Calculated properties

## Pb dissolved in Cu at 350 °C
VASP (PBE) results
solute-vacancy binding energy: 0.566 eV
exchange barrier: 0.136 eV
activation energy of the solute's diffusion: 1.29 eV
log10 of the solute's D in cm²/s: -12.50

## Sb dissolved in Ir at 800 °C
DFT (PBEsol) results
solute-vacancy binding energy: 0.683 eV
solute's relaxation volume: 5.04 Å³
attempt frequency: 2.22 THz

## Tl dissolved in Ir at 720 °C
VASP (PBE) results
solute-vacancy binding energy: 0.525 eV
solute's relaxation volume: 6.99 Å³
attempt frequency: 2.01 THz
log10 of the solute's D in cm²/s: -18.62

## dilute Sb in Ag (285 °C, +0.6 GPa)
Our DFT code (LDA) results
remark: positive pressure is hydrostatic tension
solute-vacancy binding energy: 0.386 eV
exchange barrier: 0.534 eV
solute's relaxation volume: 7.70 Å³
log10 of the solute's D in cm²/s: -15.97

## Sn in Cu at 380 °C and +0.6 GPa
VASP (PBE) results
remark: positive pressure is hydrostatic tension
solute-vacancy binding energy: 0.386 eV
solute's relaxation volume: 11.8 Å³
attempt frequency: 3.03 THz
log10 of the solute's D in cm²/s: -13.43

## dilute Au in Rh (150 °C, +0.3 GPa)
VASP (PBE) results
remark: positive pressure is hydrostatic tension
solute-vacancy binding energy: 0.172 eV
exchange barrier: 1.14 eV
solute's relaxation volume: 3.67 Å³
log10 of the solute's D in cm²/s: -40.65

## dilute Ge in Cu (550 °C, +0.4 GPa)
Our DFT code (LDA) results
remark: positive pressure is hydrostatic tension
solute-vacancy binding energy: 0.316 eV
exchange barrier: 0.520 eV
log10 of the solute's D in cm²/s: -13.61

## dilute Cd in Cu (550 °C, −0.8 GPa)
VASP (PBE) results
remark: positive pressure is hydrostatic tension
solute-vacancy binding energy: 0.220 eV
exchange barrier: 0.396 eV
log10 of the solute's D in cm²/s: -12.39

## dilute Tl in Cu (425 °C, +0.7 GPa)
Our DFT code (LDA) results
remark: positive pressure is hydrostatic tension
solute-vacancy binding energy: 0.473 eV
exchange barrier: 0.315 eV
activation energy of the solute's diffusion: 1.70 eV
log10 of the solute's D in cm²/s: -14.33

## Pb in Ag at 375 °C
DFT (PBEsol) results
solute-vacancy binding energy: 0.256 eV
attempt frequency: 1.63 THz

## Zr dissolved in Cu at 265 °C
VASP (PBE) results
solute-vacancy binding energy: 0.336 eV
attempt frequency: 4.63 THz
activation energy of the solute's diffusion: 1.45 eV
log10 of the solute's D in cm²/s: -15.75

## dilute Au in Al (200 °C, +0.6 GPa)
Our DFT code (LDA) results
remark: positive pressure is hydrostatic tension
solute-vacancy binding energy: 0.149 eV
exchange barrier: 0.527 eV
attempt frequency: 0.752 THz
log10 of the solute's D in cm²/s: -14.26

## dilute In in Ag (500 °C, +0.6 GPa)
Our DFT code (LDA) results
remark: positive pressure is hydrostatic tension
solute-vacancy binding energy: 0.119 eV
exchange barrier: 0.512 eV
attempt frequency: 2.07 THz
log10 of the solute's D in cm²/s: -13.57

## dilute Sb in Rh (150 °C, −1.5 GPa)
DFT (PBEsol) results
remark: positive pressure is hydrostatic tension
solute-vacancy binding energy: 0.428 eV
exchange barrier: 0.887 eV
solute's relaxation volume: 5.52 Å³

## dilute Sn in Ag (220 °C, −0.8 GPa)
Our DFT code (LDA) results
remark: positive pressure is hydrostatic tension
solute-vacancy binding energy: 0.352 eV
exchange barrier: 0.536 eV
solute's relaxation volume: 5.85 Å³
log10 of the solute's D in cm²/s: -19.52

## dilute Sb in Cu (380 °C, −1.5 GPa)
DFT (PBEsol) results
remark: positive pressure is hydrostatic tension
solute-vacancy binding energy: 0.483 eV
attempt frequency: 3.22 THz

## Pb dissolved in Rh at 250 °C
VASP (PBE) results
solute-vacancy binding energy: 0.459 eV
solute's relaxation volume: 8.44 Å³
attempt frequency: 2.09 THz
log10 of the solute's D in cm²/s: -28.48

## dilute Hf in Rh (150 °C, +0.3 GPa)
VASP (PBE) results
remark: positive pressure is hydrostatic tension
solute-vacancy binding energy: 0.0640 eV
exchange barrier: 0.953 eV
solute's relaxation volume: 5.49 Å³
log10 of the solute's D in cm²/s: -37.36

## dilute Ta in Cu (250 °C, +0.5 GPa)
Our DFT code (LDA) results
remark: positive pressure is hydrostatic tension
solute-vacancy binding energy: 0.150 eV
exchange barrier: 0.644 eV
solute's relaxation volume: 8.17 Å³
log10 of the solute's D in cm²/s: -21.04

## dilute Au in Cu (430 °C, +0.4 GPa)
Our DFT code (LDA) results
remark: positive pressure is hydrostatic tension
solute-vacancy binding energy: 0.166 eV
exchange barrier: 0.877 eV
solute's relaxation volume: 6.80 Å³
log10 of the solute's D in cm²/s: -17.25

## Pb dissolved in Al at 145 °C
DFT (PBEsol) results
solute-vacancy binding energy: 0.390 eV
attempt frequency: 1.54 THz

## Bi in Ag at 250 °C and −1.5 GPa
VASP (PBE) results
remark: positive pressure is hydrostatic tension
solute-vacancy binding energy: 0.321 eV
attempt frequency: 1.73 THz
log10 of the solute's D in cm²/s: -14.68

## dilute Nb in Cu (560 °C, −1.5 GPa)
DFT (PBEsol) results
remark: positive pressure is hydrostatic tension
solute-vacancy binding energy: 0.0972 eV
solute's relaxation volume: 7.94 Å³
attempt frequency: 4.64 THz